First-principles data

Compound & Theory & Remark & Log10 of the forward rate constant in s⁻¹ (200 °C) & Log10 of the forward rate constant in s⁻¹ (300 °C) & Log10 of the forward rate constant in s⁻¹ (400 °C) & Log10 of the backward rate constant in s⁻¹ (300 °C, per site at unit coverages) \\
\hline
elementary step CH$_{3}$CH* + * → CH$_{3}$C* + H* on Ru(10$\bar{1}$5) & harmonic transition-state theory on r2SCAN+rVV10//rev-vdW-DF2 & the same calculation in rev-vdW-DF2 missed its lab check on barriers & 10.8 & 11.2 & 11.4 & 4.3 \\
surface reaction SiF(ads) → F(ads) + Si(ads) on Mo(111) & harmonic transition-state theory on optB88-vdW//rev-vdW-DF2 & the same calculation in rev-vdW-DF2 missed its lab check on barriers & 11.0 & 11.2 & 11.4 & 7.0 \\